Calculated properties

We ran r2SCAN+rVV10 on a-Si<sub>0.66</sub>B<sub>0.34</sub> (density 2.258 g/cm³) (remark: a learned potential made the glass) and found that its Young's modulus E is 131 GPa, its average coordination number Z is 4.45, its mean bond distance is 2.144 Å, its energy of formation is 0.318 eV per atom and its pressure (−Tr(σ)/3) is -3.6 GPa.